Calculated properties

Compound; Case; Functional; Remark; Initial-state O 1s core-level binding energy shift relative to the O average in the defect-free film [eV]; Initial-state oxygen 1s core-electron binding energy minus that of the same atom without the defect [eV]
a-InGaO (In:Ga = 1:5); "O atom (bonded to 3 Ga; to 4 Ga without the defect; 3.06 Å from the defect) at an O vacancy (charge 0; the missing O was bonded to 1 In and 2 Ga; nearest metals Ga at 1.6 Å, Ga at 2.1 Å, In at 2.2 Å, Ga at 3.0 Å and Ga at 3.3 Å)"; r²SCAN; "not checked against measurements; a learned potential made the glass; with the core hole its sign may differ"; 0.16; -0.27